We ran r2SCAN on Te at the Σ9 (221)[1-10] symmetric tilt grain boundary in fcc Ag (substituting on the most compressed Ag site, one solute atom per 0.76 nm²) (remark: this method missed its lab check) and found that its dopant or impurity segregation energy, bulk Ag substitutional site as zero (negative if trapped) is 0.12 eV.